{"formula": "PbGe2O6", "sg": "P-31m", "case": "temperature: 300, mass of: Pb, mass: 91.2", "xc": "Boltzmann equation in r2SCAN, with Pb's mass set to 91.2", "average lattice thermal conductivity at 300 K (BTE, r2SCAN) with the atomic mass of one element changed [W/(m·K)]": 21.31, "r2SCAN Boltzmann-transport lattice thermal conductivity κ_l along the best-conducting direction at 300 K after mass substitution on one element [W/(m·K)]": 22.55, "lowest directional κ_L at 300 K (r2SCAN, phonon BTE, mass of one element altered) [W/(m·K)]": 18.83, "lattice thermal conductivity anisotropy κ_max/κ_min at 300 K with one element's mass changed (BTE, r2SCAN)": 1.20, "orientationally averaged lattice thermal conductivity κ_l at 300 K with monoisotopic elements and mass substitution on one species (Peierls–Boltzmann equation, r2SCAN) [W/(m·K)]": 21.69, "average frequency-normalised phonon broadening at 300 K from Boltzmann transport in r2SCAN with a modified mass for one element [%]": 1.04}